DFT results

PBE+D3(BJ) run on rhombohedral ScSbSe2Te [R3m], 2D slab, 3 layers (remark: doubtful) finished: work function = 3.76 eV